First-principles data

[rev-vdW-DF2] Ti(HBr)NBr adsorbed on the N/Ti-terminated TiN(100) surface: titanium–nitrogen bond length in the adsorbate = 1.72 angstrom